Calculations on Pt2AuZn3 (space group P4/mmm, #123) with rSCAN yield a near-Fermi-level density of states (DOS, window half-width ≈ 0.2 eV) of 0.258 states/eV per atom.

With DFT (PBEsol), we obtain for Zr3Ag (space group Pm-3n, #223) (in the unit cell of Zr3Zn) a near-Fermi-level density of states (DOS, window half-width ≈ 0.2 eV) of 1.284 states/eV per atom.